Calculated properties

At the transition-state theory on r2SCAN+rVV10 level, the reaction C8H20NSi* → CH2* + C7H18NSi* at a full inhibitor layer of butyl(dimethylamino)dimethylsilane (bound by SiMe2(nBu)(NMe2) → SiC8H20N* + ½ H2; 2.0 per nm²) on bare tungsten(110) (cell footprint 1.48 nm²) (remark: this method missed its lab check on layers' densities and losses; the products may lie far above their lowest places; with estimated vibrations) shows a log10 of the reverse rate constant in s⁻¹ at 250 °C of 2.8.
At the r2SCAN+rVV10 level, H2 adsorbed on a full inhibitor layer of CF3COOH (bound by CF3COOH → C2O2F3* + ½ H2; 6.1 per nm²) on bare copper(111) (cell footprint 1.48 nm²) shows a change in the cell's dipole moment on adsorption (positive if its positive end points outward) of 0.05 e Å, an adsorption-induced change in work function, ΔW of -0.06 eV, a zero-point vibrational energy correction to E_ads of 0.16 eV and a harmonic ΔS of adsorption at 250 °C and 1 bar of -121 J/(mol K).
At the r2SCAN+rVV10 level, H2 adsorbed on methylated amorphous SiO2 (a model of SiOCH), with 2.8 Si-CH3 and 1.4 OH per nm², carrying the product of O-H* + Mo(PhEt)2 → O-Mo(PhEt)(PhEt·H)* (1.45 nm² cell) (remark: one patch of a glass that a learned potential made; the precursor's own reaction is doubtful; the slab may have a lower form) shows a change in the cell's dipole moment on adsorption (positive if its positive end points outward) of -0.02 e Å, a zero-point vibrational energy correction to E_ads of 0.06 eV and a harmonic ΔS of adsorption at 250 °C and 1 bar of -75 J/(mol K).
At the rev-vdW-DF2//r2SCAN+rVV10 level, the reaction [C6H6N]* + Hf(NMe2)4 → NMe2* + [C6H6N]Hf(NMe2)3 (Hf(NMe2)4 = tetrakis(dimethylamido)hafnium) at a full inhibitor layer of aniline (bound by aniline + OH* → C6H6N* + H2O; 4.9 per nm²), less one molecule per cell, on hydroxylated wurtzite ZnO(0001), with 5.6 bridging OH per nm² (1.44 nm² cell) (remark: not checked against measurements; a surface atom is drawn up, over an unknown barrier; other bonds change too; the polar slab has an unscreened field) shows a reaction energy between isolated reactants and isolated products of 2.77 eV.